First-principles data

Formula & Symmetry & Theory & Pressure coefficient dν/dP of the highest optical mode at Γ [cm⁻¹ per GPa] & Grüneisen parameter γ of the highest Γ-point mode & Raman pressure coefficient ∂ω/∂p (highest-frequency Raman line) [cm⁻¹ per GPa] & Minimum Grüneisen parameter of zone-center modes above 50 cm⁻¹ & Bulk modulus K under hydrostatic loading [GPa] & Frequency of the highest optical mode at q = 0 neglecting LO–TO splitting [cm⁻¹] \\
\hline
GaV3O9 & C2/c & r2SCAN+U & 3.32 & 0.14 & 3.32 & -1.33 & 42 & 1043 \\
LiY2Ti2O5S2 & Immm & r²SCAN & 7.22 & 1.69 & 7.46 & -4.79 & 136 & 579 \\
Mg2ZnO3 & Immm & r²SCAN & 3.54 & 1.23 & 3.54 & 1.22 & 175 & 505 \\
tetragonal HgBeTe2 & I-42d & r²SCAN & 15.39 & 1.69 & 15.39 & 0.86 & 49 & 445 \\
Ba$_{3}$Fe$_{2}$O$_{6}$ & I4/mmm, tetragonal & r2SCAN+U & 2.57 & 0.45 & 2.57 & 0.45 & 105 & 600 \\
Tl2MnSnTe4 & I-42m & r²SCAN & 3.62 & 0.41 & 3.62 & -0.02 & 23 & 200 \\
YCu$_{2}$Ge$_{2}$ & I4/mmm, tetragonal & r²SCAN & 4.46 & 1.88 & 4.46 & 1.87 & 110 & 261 \\
Ho$_{3}$CoO$_{6}$ & R-3, rhombohedral & r²SCAN & 4.99 & 1.29 & 4.99 & -0.35 & 160 & 622 \\